Calculated properties

- ZrIBr (Cm), temperature: 900, bands: hse06, doping: 19: Boltzmann transport at a constant relaxation time (r2SCAN's bands fitted to HSE06's, with spin-orbit coupling) Seebeck coefficient at 900 K and a hole concentration of 10¹⁹ cm⁻³ in the constant relaxation time approximation 444 uV/K, transport effective mass at a hole density of 10¹⁹ cm⁻³ and 900 K 0.68 mₑ, complexity factor at 900 K under 10¹⁹ cm⁻³ hole doping 2.1, peak thermoelectric power factor (PF) for holes at 900 K with a constant relaxation time of 10 fs 34.4 μW/(cm K²), (S²σ)_max for hole doping along the highest-PF axis (CRTA, τ = 10 fs, T = 900 K) 52.3 μW/(cm K²), p-type PF_best/PF_worst at 900 K and the optimal doping for the best axis 10.7
- ScGeSbTe4 (Pnma), temperature: 900, bands: hse06, doping: 19: Boltzmann transport at a constant relaxation time (r2SCAN's bands fitted to HSE06's, with spin-orbit coupling) Seebeck coefficient at 900 K and a hole concentration of 10¹⁹ cm⁻³ in the constant relaxation time approximation 285 uV/K, transport effective mass at a hole density of 10¹⁹ cm⁻³ and 900 K 0.35 mₑ, complexity factor at 900 K under 10¹⁹ cm⁻³ hole doping 2.1, peak thermoelectric power factor (PF) for holes at 900 K with a constant relaxation time of 10 fs 24.5 μW/(cm K²), (S²σ)_max for hole doping along the highest-PF axis (CRTA, τ = 10 fs, T = 900 K) 49.2 μW/(cm K²), p-type PF_best/PF_worst at 900 K and the optimal doping for the best axis 7.2
- Au3InO6 (C2/m), temperature: 900, bands: hse06, doping: 19: Boltzmann transport at a constant relaxation time (r2SCAN's bands fitted to HSE06's, with spin-orbit coupling) Seebeck coefficient at 900 K and a hole concentration of 10¹⁹ cm⁻³ in the constant relaxation time approximation 625 uV/K, transport effective mass at a hole density of 10¹⁹ cm⁻³ and 900 K 3.16 mₑ, complexity factor at 900 K under 10¹⁹ cm⁻³ hole doping 1.6, peak thermoelectric power factor (PF) for holes at 900 K with a constant relaxation time of 10 fs 47.6 μW/(cm K²), (S²σ)_max for hole doping along the highest-PF axis (CRTA, τ = 10 fs, T = 900 K) 102.5 μW/(cm K²), p-type PF_best/PF_worst at 900 K and the optimal doping for the best axis 9.7
- In₃S₂ (C2/m), temperature: 900, bands: hse06, doping: 19: Boltzmann transport at a constant relaxation time (r2SCAN's bands fitted to HSE06's, with spin-orbit coupling) Seebeck coefficient at 900 K and a hole concentration of 10¹⁹ cm⁻³ in the constant relaxation time approximation 430 uV/K, transport effective mass at a hole density of 10¹⁹ cm⁻³ and 900 K 0.83 mₑ, complexity factor at 900 K under 10¹⁹ cm⁻³ hole doping 1.2, peak thermoelectric power factor (PF) for holes at 900 K with a constant relaxation time of 10 fs 26.4 μW/(cm K²), (S²σ)_max for hole doping along the highest-PF axis (CRTA, τ = 10 fs, T = 900 K) 44.7 μW/(cm K²), p-type PF_best/PF_worst at 900 K and the optimal doping for the best axis 2.9
- TlCuO (I4₁/a), temperature: 900, bands: hse06, doping: 19: Boltzmann transport at a constant relaxation time (r2SCAN's bands fitted to HSE06's, with spin-orbit coupling) Seebeck coefficient at 900 K and a hole concentration of 10¹⁹ cm⁻³ in the constant relaxation time approximation 619 uV/K, transport effective mass at a hole density of 10¹⁹ cm⁻³ and 900 K 5.33 mₑ, complexity factor at 900 K under 10¹⁹ cm⁻³ hole doping 0.7, peak thermoelectric power factor (PF) for holes at 900 K with a constant relaxation time of 10 fs 25.3 μW/(cm K²), (S²σ)_max for hole doping along the highest-PF axis (CRTA, τ = 10 fs, T = 900 K) 56.2 μW/(cm K²), p-type PF_best/PF_worst at 900 K and the optimal doping for the best axis 5.7
- Cs₂VSbO₆ (Pnma), temperature: 900, bands: hse06, doping: 19: Boltzmann transport at a constant relaxation time (r2SCAN's bands fitted to HSE06's, with spin-orbit coupling) Seebeck coefficient at 900 K and a hole concentration of 10¹⁹ cm⁻³ in the constant relaxation time approximation 628 uV/K, transport effective mass at a hole density of 10¹⁹ cm⁻³ and 900 K 30.68 mₑ, complexity factor at 900 K under 10¹⁹ cm⁻³ hole doping 0.1, peak thermoelectric power factor (PF) for holes at 900 K with a constant relaxation time of 10 fs 4.6 μW/(cm K²), (S²σ)_max for hole doping along the highest-PF axis (CRTA, τ = 10 fs, T = 900 K) 6.3 μW/(cm K²), p-type PF_best/PF_worst at 900 K and the optimal doping for the best axis 3.6
- Ag₂AuGe₂Si₃P₆ (I-42m), temperature: 900, bands: hse06, doping: 19: Boltzmann transport at a constant relaxation time (r2SCAN's bands fitted to HSE06's, with spin-orbit coupling) Seebeck coefficient at 900 K and a hole concentration of 10¹⁹ cm⁻³ in the constant relaxation time approximation 458 uV/K, transport effective mass at a hole density of 10¹⁹ cm⁻³ and 900 K 0.70 mₑ, complexity factor at 900 K under 10¹⁹ cm⁻³ hole doping 3.9, peak thermoelectric power factor (PF) for holes at 900 K with a constant relaxation time of 10 fs 52.7 μW/(cm K²), (S²σ)_max for hole doping along the highest-PF axis (CRTA, τ = 10 fs, T = 900 K) 56.2 μW/(cm K²), p-type PF_best/PF_worst at 900 K and the optimal doping for the best axis 1.2
- AuInSiTe₄ (I-4), temperature: 900, bands: hse06, doping: 19: Boltzmann transport at a constant relaxation time (r2SCAN's bands fitted to HSE06's, with spin-orbit coupling) Seebeck coefficient at 900 K and a hole concentration of 10¹⁹ cm⁻³ in the constant relaxation time approximation 436 uV/K, transport effective mass at a hole density of 10¹⁹ cm⁻³ and 900 K 0.62 mₑ, complexity factor at 900 K under 10¹⁹ cm⁻³ hole doping 2.0, peak thermoelectric power factor (PF) for holes at 900 K with a constant relaxation time of 10 fs 38.0 μW/(cm K²), (S²σ)_max for hole doping along the highest-PF axis (CRTA, τ = 10 fs, T = 900 K) 39.5 μW/(cm K²), p-type PF_best/PF_worst at 900 K and the optimal doping for the best axis 1.1